Task: estimate the r2SCAN-L result for Cd<sub>2</sub>BaLi<sub>2</sub>Ge<sub>2</sub> (R-3m, no. 166).
Answer: electronic DOS in a window of about ±0.2 eV centered on the Fermi energy 0.233 states/eV per atom

Task: estimate the DFT-r2SCAN result for IrLi<sub>2</sub>Si<sub>3</sub>(10-10) surface (P6<sub>3</sub>/mmc, no. 194) (d<sub>slab</sub> = 8.6 Å).
Answer: electronic DOS in a window of about ±0.2 eV centered on the Fermi energy 0.262 states/eV per atom

Task: estimate the DFT-HSE06 result for Ni<sub>2</sub>CoMo(001) surface (Cmcm, no. 63) (d<sub>slab</sub> = 8.3 Å).
Answer: electronic DOS in a window of about ±0.2 eV centered on the Fermi energy 0.565 states/eV per atom

Q: What does DFT (LDA) give for Al<sub>3</sub>Ir (Cmcm, no. 63)?
A: The electronic DOS in a window of about ±0.2 eV centered on the Fermi energy is 0.223 states/eV per atom.

Q: What does vdW-DF3-opt2 give for AlZn<sub>4</sub>Sc<sub>5</sub>(101) surface (P4/mmm, no. 123) (d<sub>slab</sub> = 13.0 Å)?
A: The electronic DOS in a window of about ±0.2 eV centered on the Fermi energy is 1.016 states/eV per atom.

Task: estimate the DFT-PBEsol result for SnGaPt<sub>4</sub>(101) surface (P4/mmm, no. 123) (d<sub>slab</sub> = 10.2 Å).
Answer: electronic DOS in a window of about ±0.2 eV centered on the Fermi energy 0.340 states/eV per atom

Q: What does optPBE-vdW give for a (101)-oriented slab of Ir<sub>2</sub>Ti<sub>2</sub>Mg (ca. 11 Å thick, in the ordered crystal's own setting, outermost Ir sites occupied by Ru)?
A: The electronic DOS in a window of about ±0.2 eV centered on the Fermi energy is 0.726 states/eV per atom.

Q: What does DFT-HSE06 give for Au<sub>3</sub>Mn (P6<sub>3</sub>/mmc, no. 194) (remark: not the ground state)?
A: The electronic DOS in a window of about ±0.2 eV centered on the Fermi energy is 0.278 states/eV per atom, the near-E<sub>F</sub> spin polarization is -11.36 % and the largest on-site spin moment is 4.545 Bohr magnetons.

Task: estimate the rVV10 result for a 2D sheet of Hf<sub>3</sub>Te<sub>2</sub> (I4/mmm, no. 139) (thickness 1 layer).
Answer: electronic DOS in a window of about ±0.2 eV centered on the Fermi energy 0.570 states/eV per atom

Q: What does DFT-PBEsol give for D011 Al<sub>3</sub>Ni(001) surface (d<sub>slab</sub> = 7.2 Å)?
A: The electronic DOS in a window of about ±0.2 eV centered on the Fermi energy is 0.355 states/eV per atom.

Task: estimate the DFT-HSE06 result for ZrYAs(100) surface (P4/nmm, no. 129) (d<sub>slab</sub> = 4.1 Å).
Answer: electronic DOS in a window of about ±0.2 eV centered on the Fermi energy 1.310 states/eV per atom

Task: estimate the DFT-HSE06 result for a (110)-oriented slab of ZnW<sub>2</sub>Ti<sub>3</sub> (thickness: approx. 9 Å).
Answer: electronic DOS in a window of about ±0.2 eV centered on the Fermi energy 0.850 states/eV per atom

Task: estimate the vdW-DF3-opt2 result for CuRhTi(110) surface (I4mm, no. 107) (d<sub>slab</sub> = 4.4 Å).
Answer: electronic DOS in a window of about ±0.2 eV centered on the Fermi energy 0.985 states/eV per atom

Task: estimate the DFT-HSE06 result for the (100) surface of TbRh2Ge2 (I4/mmm) (8.2 Å film).
Answer: electronic DOS in a window of about ±0.2 eV centered on the Fermi energy 0.378 states/eV per atom, near-E<sub>F</sub> spin polarization 8.00 % and largest on-site spin moment 6.126 Bohr magnetons

Q: What does rMS-RPBEl give for GdScSb (P4/nmm)?
A: The electronic DOS in a window of about ±0.2 eV centered on the Fermi energy is 0.638 states/eV per atom, the near-E<sub>F</sub> spin polarization is -32.35 % and the largest on-site spin moment is 7.003 Bohr magnetons.

Q: What does DFT-PBEsol give for a (001)-oriented slab of TiPSe (ca. 12 Å thick, in the ordered crystal's own setting, outermost Se sites occupied by Te)?
A: The electronic DOS in a window of about ±0.2 eV centered on the Fermi energy is 0.357 states/eV per atom.

Q: What does r2SCAN+SOC give for RhIr<sub>2</sub>(001) surface (Immm, no. 71) (d<sub>slab</sub> = 4.0 Å)?
A: The electronic DOS in a window of about ±0.2 eV centered on the Fermi energy is 1.693 states/eV per atom.

Q: What does DFT-r2SCAN give for ordered Mg<sub>0.75</sub>Zn<sub>0.25</sub>Ga(100) surface (Immm, no. 71) (d<sub>slab</sub> = 6.0 Å)?
A: The electronic DOS in a window of about ±0.2 eV centered on the Fermi energy is 0.366 states/eV per atom.

Q: What does DFT-HSE06 give for GaIr<sub>2</sub>LaGe(100) surface (P4/nmm, no. 129) (d<sub>slab</sub> = 8.4 Å)?
A: The electronic DOS in a window of about ±0.2 eV centered on the Fermi energy is 0.387 states/eV per atom.

Task: estimate the r2SCAN+rVV10 result for PbTe<sub>3</sub>(100) surface (P4/nmm, no. 129) (d<sub>slab</sub> = 11.2 Å).
Answer: electronic DOS in a window of about ±0.2 eV centered on the Fermi energy 0.301 states/eV per atom

Q: What does vdW-DF-cx give for the (010) surface of MoRuAl4 (Cmmm) (8.5 Å film)?
A: The electronic DOS in a window of about ±0.2 eV centered on the Fermi energy is 0.275 states/eV per atom.

Task: estimate the DFT (LDA) result for the (10-11) surface of Ag3Ga2 (R-3) (12.0 Å film) (remark: doubtful).
Answer: electronic DOS in a window of about ±0.2 eV centered on the Fermi energy 0.306 states/eV per atom

Task: estimate the DFT-HSE06 result for Al<sub>2</sub>IrCr(110) surface (Fm-3m, no. 225) (d<sub>slab</sub> = 4.2 Å).
Answer: electronic DOS in a window of about ±0.2 eV centered on the Fermi energy 0.470 states/eV per atom, near-E<sub>F</sub> spin polarization -14.00 % and largest on-site spin moment 3.893 Bohr magnetons

Q: What does DFT-r2SCAN give for Rh<sub>6</sub>VMg<sub>5</sub>(010) surface (Cmmm, no. 65) (d<sub>slab</sub> = 6.5 Å)?
A: The electronic DOS in a window of about ±0.2 eV centered on the Fermi energy is 0.551 states/eV per atom.